Simulation summary

hybrid DFT (HSE06) run on orthorhombic scandium oxyfluoride (Pnma, orthorhombic), P_O, 1 in 16 finished: lattice constant a = 7.439 Å, lattice constant b = 3.451 Å, lattice constant c = 5.443 Å, mean distance from the doped site to its 4 nearest neighbours = 2.478 Å, change in volume per atom = 4.420 %
hybrid DFT (HSE06) run on rhombohedral AuSb (R-3m, rhombohedral), (11-20)-oriented surface, 4.1 Å film (remark: doubtful: it includes the strain energy of another functional's geometry) finished: surface energy = 0.34 J/m²
DFT (r2SCAN) run on orthorhombic CrIr5 (Cmmm, orthorhombic), (010)-oriented surface, 17.0 Å film (remark: doubtful: it includes the strain energy of another functional's geometry) finished: surface energy = 2.94 J/m²
HISS run on Sr2AgGe2 (C2/m) finished: calculated band gap = 0.00 eV